crystal, symmetry, functional, remark, result
manganese iridium hydride (Mn3IrH), "P-4m2, #115", DFT-r2SCAN, -, highest magnetic moment on any atom 3.27 μB; spontaneous magnetization 0.00 T; spin polarization ratio at the Fermi energy (absolute value) 0.00 %; E(lowest non-FM order) − E(FM) -346 meV per magnetic atom
Fe3PS6, "Cm, #8", r2SCAN+rVV10, -, highest magnetic moment on any atom 3.48 μB; spontaneous magnetization 0.28 T
MgMo2O5, Cmcm, r2SCAN+U, -, highest magnetic moment on any atom 1.01 μB; spontaneous magnetization 0.00 T; E(lowest non-FM order) − E(FM) -34 meV per magnetic atom
hafnium chromium nickel arsenide (Hf4CrNi3As4), "Pm, #6", DFT-r2SCAN, the magnetic order is undecided, highest magnetic moment on any atom 2.47 μB; spontaneous magnetization 0.00 T; spin polarization ratio at the Fermi energy (absolute value) 0.00 %; E(lowest non-FM order) − E(FM) -3 meV per magnetic atom
1T-chromium diselenide, -, r2SCAN+rVV10, -, highest magnetic moment on any atom 2.65 μB; spontaneous magnetization 0.44 T; spin polarization ratio at the Fermi energy (absolute value) 53 %; E(lowest non-FM order) − E(FM) 10 meV per magnetic atom
Mn4VO5, I4/m, r2SCAN+U, -, highest magnetic moment on any atom 4.24 μB; spontaneous magnetization 0.00 T; E(lowest non-FM order) − E(FM) -104 meV per magnetic atom
intermetallic FeCoAl3, "R3m, #160", DFT-r2SCAN, -, highest magnetic moment on any atom 1.67 μB; spontaneous magnetization 0.44 T; spin polarization ratio at the Fermi energy (absolute value) 13 %; E(lowest non-FM order) − E(FM) 19 meV per magnetic atom
Fe4Pt, R-3m, DFT-r2SCAN, -, highest magnetic moment on any atom 3.05 μB; spontaneous magnetization 2.22 T; spin polarization ratio at the Fermi energy (absolute value) 46 %; E(lowest non-FM order) − E(FM) 135 meV per magnetic atom